InCr3O4Cl4, sheet, -0.75% biaxial strain in its plane by PET-OMat-S (machine-learned potential) => strain energy 1.188 meV/atom, average in-plane stress σ2D (+ tensile, − compressive) -1.159 N/m
θ-alumina, [010] axis strained by +1%, remaining dimensions unchanged by PET-OMAD-S (machine-learned potential) => strain energy 1.192 meV/atom, uniaxial stress (tension positive) 3.979 GPa
Si4Sn (R-3m), ε_biax = -1.2% in the (10-10) plane by PBE => strain energy 3.493 meV/atom, average in-plane stress (tensile positive) -1.980 GPa
h-Al2Ti, [001] axis strained by +2.25%, remaining dimensions unchanged by PET-OMat-S (machine-learned potential) => strain energy 4.448 meV/atom, uniaxial stress (tension positive) 3.841 GPa
paraelectric lithium niobate, ε_biax = -1.5% in the (0001) plane by rev-vdW-DF2 => strain energy 4.284 meV/atom, average in-plane stress (tensile positive) -4.236 GPa
Fe3GeZr2 (P63/mmc), ε_biax = -3.6% in the (0001) plane by CHGNet 0.3.0 (machine-learned potential) => strain energy 22.68 meV/atom, average in-plane stress (tensile positive) -7.513 GPa
CdTe4Zn3 (P3m1), ε_biax = -2.4% in the (0001) plane by bond-order (force field) => strain energy 9.120 meV/atom, average in-plane stress (tensile positive) -2.221 GPa
In6As3SbP2 (P31m), -3% uniaxial strain along [0001] by r2SCAN => strain energy 8.489 meV/atom, uniaxial stress (tension positive) -3.165 GPa
hexagonal boron nitride, [1-100] axis strained by +2%, remaining dimensions unchanged by rev-vdW-DF2 => strain energy 9.361 meV/atom, uniaxial stress (tension positive) 16.83 GPa
tausonite (strontium titanate), +1.5% strain applied along the [111] axis by PBE (remark: doubtful: it includes the strain energy of another functional's geometry) => strain energy -4.139 meV/atom
indium phosphide, ε_biax = -2% in the (001) plane by Vashishta (force field) => strain energy 6.230 meV/atom, average in-plane stress (tensile positive) -2.002 GPa
Cs2HgF4 (I4/mmm), -1.5% biaxial strain in the (001) plane by WC => strain energy 1.500 meV/atom, average in-plane stress (tensile positive) -0.715 GPa
CrGeTe3, free-standing 2D crystal, +3.6% in-plane biaxial strain by MACE-MPA-0 (machine-learned potential) => strain energy 20.68 meV/atom, average in-plane stress σ2D (+ tensile, − compressive) 2.033 N/m
In2SeTe, free-standing 2D crystal, uniaxial strain εyy = +2%, y in-plane and ⊥ shortest lattice vector by LDA => strain energy 2.088 meV/atom, in-plane uniaxial stress (+ tensile, − compressive) 0.958 N/m
Ta5TiC6 (Cmmm), +1.5% uniaxial strain along [100], other dimensions held by PBEsol => strain energy 5.006 meV/atom, uniaxial stress (tension positive) 10.05 GPa
GaInN2 (P3m1), +1.2% strain applied along the [0001] axis by GFN1-xTB (tight binding) => strain energy 0.872 meV/atom, uniaxial stress (tension positive) 1.589 GPa
GaLuO3 (P63/mmc), ε_biax = +0.5% in the (0001) plane by PET-OMAD-S (machine-learned potential) => strain energy 0.518 meV/atom, average in-plane stress (tensile positive) 1.325 GPa
titanium nitride, sheared by +4.5% between the [001] and [110] axes by GFN1-xTB (tight binding) => strain energy 6.021 meV/atom, stress in shear 4.618 GPa
CaZn3O4 (Amm2), +1% biaxial strain in the (010) plane by rigid-ion Morse (force field) => strain energy 1.528 meV/atom, average in-plane stress (tensile positive) 1.767 GPa
AgTe2Se (I4/mmm), -1.5% uniaxial strain along [001] by SevenNet-l3i5 (machine-learned potential) => strain energy 1.764 meV/atom, uniaxial stress (tension positive) -1.430 GPa
Ba2O6PbTi (Amm2), ε_biax = +1.5% in the (001) plane by SevenNet-0 (machine-learned potential) => strain energy 4.430 meV/atom, average in-plane stress (tensile positive) 3.022 GPa
C2MoSi (P-4m2), ε_biax = +2% in the (001) plane by AM05 (remark: doubtful) => strain energy 8.171 meV/atom
Ag2Al3 (P-3m1), -3% uniaxial strain along [0001] by EAM (force field) => strain energy 5.008 meV/atom, uniaxial stress (tension positive) -2.894 GPa
Cu2O2Sr (I41/amd), ε_biax = -2% in the (110) plane by r2SCAN => strain energy 5.727 meV/atom, average in-plane stress (tensile positive) -2.995 GPa
MgZnSeTe (Pmm2), +0.5% biaxial strain in the (001) plane by PBEsol+U => strain energy 0.192 meV/atom, average in-plane stress (tensile positive) 0.263 GPa
C2SiTa (P63mc), ε_biax = +2.25% in the (0001) plane by PET-MAD-S 1.6 (machine-learned potential) => strain energy 14.22 meV/atom, average in-plane stress (tensile positive) 7.974 GPa
Ag4AlO6V (F222), +2% strain applied along the [010] axis by PET-OMat-S (machine-learned potential) => strain energy 0.643 meV/atom, uniaxial stress (tension positive) 0.916 GPa
CdHgS8Zn6 (P3m1), sheared by +4.5% between the [11-20] and [1-100] axes by PET-OMAD-S (machine-learned potential) => strain energy 3.393 meV/atom, stress in shear 1.180 GPa
FeCoPtNi (Pmmm), +1.5% biaxial strain in the (001) plane, other dimensions held by SevenNet-l3i5 (machine-learned potential) => strain energy 7.283 meV/atom, average in-plane stress (tensile positive) 6.058 GPa
GeSi3 (P-4m2), ε_biax = -3% in the (001) plane by GFN1-xTB (tight binding) => strain energy 16.82 meV/atom, average in-plane stress (tensile positive) -4.121 GPa
monoclinic sodium hexafluoroscandate, ε_biax = -1% in the (001) plane by PBEsol => strain energy 1.128 meV/atom, average in-plane stress (tensile positive) -0.977 GPa
BrGaS (Pmmn), [010] axis strained by -3.6%, remaining dimensions unchanged by revPBE+D3 => strain energy 8.672 meV/atom, uniaxial stress (tension positive) -3.394 GPa